Simulation summary

When an O atom (neighbours Zn at 1.95 Å (which has 4 O), Zn at 1.95 Å (4 O), Zn at 2.02 Å (4 O), Zn at 2.04 Å (4 O); 3.45 Å from the defect) at an O vacancy (charge 0; the missing O was bonded to 1 In, 1 Ga and 1 Zn; nearest metals Zn at 1.4 Å, Ga at 1.7 Å, In at 1.9 Å, Zn at 2.8 Å and Zn at 3.4 Å) in amorphous InGaZnO4 with a low mass density of 5.53 g cm⁻³ is calculated with r2SCAN with half a core hole (remark: such values missed their lab check; a learned potential made the glass), the shift in the O K-edge absorption threshold with respect to the same atom without the defect is -0.20 eV and the O K-edge XAS centroid shift vs. the same atom in the defect-free structure is 0.30 eV.

When the F–vacancy pair moving on the O sublattice in rock-salt magnesium oxide (path: the lowest for long-range travel, charge +1) is calculated with r2SCAN meta-GGA (remark: a rival form or path lies close; a doubtful electronic state; not checked against measurements), the ΔV_m (> 0 if the migration barrier rises under compression) is 10.3 Å³, the strain derivative of the migration barrier for biaxial strain in the (001) plane (tensile positive), minimum over orientations is -160 meV/%, the highest slope of migration energy vs. tensile biaxial strain in the (001) plane among hop orientations is -143 meV/%, the minimum strain derivative of the migration barrier over orientations, uniaxial stress along [110] (tensile strain positive) is -121 meV/% and the upper limit over orientations of the slope of hopping barrier versus tensile strain, uniaxial loading along [110] is -32 meV/%.

We ran r2SCAN ΔSCF on r2SCAN+rVV10 geometries on an O atom (bonded to C, and to Ru of the surface; one of 3 alike) of intact adsorbed W(CO)6 on O(2×2)/Ru(0001) surface with hcp-site O at 1/4 ML coverage (surface coverage 0.99 nm⁻²) (remark: its lab check passed, but had no case like this; at best metastable, as a reacted form is lower) and found that its binding energy of the O 1s photoemission line (zero at the Fermi level, calibrated using one measured line) is 531.16 eV.

We ran ωB97M-V/C-PCM//B3LYP-D4 on the H3O⁺-assisted aqueous reaction of HF with the low-k SiOCH model cluster SiF3-CH3 that breaks the Si–C bond (associative mechanism, 3 additional explicit waters, preformed etchant complex at 1 mol/L) (remark: this method missed its lab check) and found that its Δ‡G at 25 °C (greatest increase from the reactants or any preceding local minimum) is 165.1 kJ/mol and its lg(k/s⁻¹) per bond from Eyring theory at 25 °C and c(preassociated etchant) = 1 mol/L is -16.1.

When the reaction Mo((CH3)3CN)(NH3)* → Mo((CH3)3CN)* + NH3* on Mo/N-terminated β-Mo2N(001) is calculated with RPBE//rev-vdW-DF2 (remark: this method puts whole depositions too far uphill; the program warned about an electronic state), the ΔE_rxn (species adsorbed separately) is -0.07 eV.

We ran scalar-relativistic r2SCAN on the isolated neutral Ne–Sr diatomic system (most stable electronic state found within the spin-unrestricted approach) and found that its N_α − N_β at R = 1.1 Å is 0.00, its N_α − N_β at R = 1.2 Å is 0.00, its N_α − N_β at R = 1.3 Å is 0.00, its N_α − N_β at R = 1.4 Å is 0.00, its N_α − N_β at R = 1.5 Å is 0.00 and its N_α − N_β at R = 1.6 Å is 0.00.

We ran HSE06 on r2SCAN geometries on a Ga atom (bonded to 4 O; 2.70 Å from the defect) at interstitial H (charge +1; as a hydroxyl; nearest metals Ga at 2.4 Å, Ga at 2.7 Å, In at 2.8 Å, Ga at 3.1 Å and Ga at 3.4 Å) in amorphous InGaZnO_x (In/Ga/Zn molar ratio 3/2/1) (remark: such values missed their lab check; a learned potential made the glass) and found that its ⁷¹Ga QCC (C_Q) is -15.5 MHz.

We ran HSE06 ΔSCF on r2SCAN+rVV10 geometries on a C atom (in C9H17HfN2; bonded to H, 2 C and Hf; one of 5 alike) of the adsorbed product of the step Si-H* + HfCp(NMe2)3 → Si-Hf(C5H5)(NMe2)2* + HNMe2 on H–Si(100)(2×1) with one Si–H bond per dimer atom (surface coverage 0.85 nm⁻²) (remark: its lab check passed, but had no case like this; the product may have lower forms) and found that its C 1s core-level binding energy (CLBE, from the surface's pre-adsorption vacuum level, aligned to one measured peak) is 289.68 eV.

When an isolated pair of neutral Tc and Ru atoms (lowest electronic state found, relative to the separate atoms) is calculated with scalar-relativistic LDA (remark: not checked against measurements), the interaction potential at an internuclear distance of 1.3 Å is 31.55 eV, the interaction potential at an internuclear distance of 1.4 Å is 14.98 eV, the interaction potential at an internuclear distance of 1.5 Å is 5.033 eV, the interaction potential at an internuclear distance of 1.6 Å is -0.718 eV, the interaction potential at an internuclear distance of 1.8 Å is -5.372 eV and the interaction potential at an internuclear distance of 2 Å is -5.836 eV.

We ran HSE06 on r2SCAN geometries on a Ga atom (neighbours O at 1.86, 1.86, 1.97 and 2.01 Å; nearest metal Ga at 2.66 Å; 1.8 Å from the defect) at an O vacancy holding one H (charge 0; as H on metal; the missing O was bonded to 3 Ga; nearest metals Ga at 1.2 Å, Ga at 1.8 Å, Ga at 2.5 Å, Ga at 3.1 Å and Ga at 3.2 Å) in Ga2O3 (amorphous) (remark: not checked against measurements; a learned potential made the glass; this method's Ga and In couplings were 30 to 70% too small in two measured radicals; the isotropic part lacks core polarization; this form is never the stable one in HSE06) and found that its ⁶⁹Ga isotropic hyperfine coupling constant is 411 MHz, its smallest-magnitude principal value of the ⁶⁹Ga hyperfine tensor is 378 MHz, its intermediate-magnitude principal value of the ⁶⁹Ga hyperfine tensor is 384 MHz and its largest-magnitude ⁶⁹Ga A-tensor principal component is 472 MHz.

We ran GGA-PBEsol on polar orthorhombic (Pca21) ZrO2 with Y on 6.25% of the cation sites and compensating vacancies on 1.56% of the O sites ((111) film at 0% biaxial strain, one quasi-random Zr30Y2O63 cell, single domain, axis 1 the long one and 3 along the polarization as counted from fluorite) (remark: not checked against measurements) and found that its piezoelectric stress coefficient e33 is -1.32 C/m2, its piezoelectric stress coefficient e31 is -1.11 C/m2, its piezoelectric stress coefficient e32 is -1.62 C/m2, its piezoelectric stress coefficient e15 is -0.17 C/m2 and its piezoelectric stress coefficient e24 is 0.77 C/m2.

We ran PBEsol on rescaled r2SCAN geometries on an unsupported (111) film with a thickness of 0.87 nm, made of orthorhombic titanium disilicide (Fddd) (a < b < c setting, 14 atomic planes, Si-terminated top and bottom, as-cut spacing of 0.28 Å to the next Si plane, 300 K, I ∥ [10-1]) (remark: not checked against measurements; partly reconstructed from the ideal cut) and found that its conductance per unit width in the ballistic limit is 4.58 G₀/nm, its ballistic conductance per unit cross-sectional area is 0.410 ×10¹⁵ S/m², its ratio of ballistic conductance per cross-sectional area to that of the bulk is 0.701 and its conductivity relative to bulk at the same constant relaxation time is 0.379.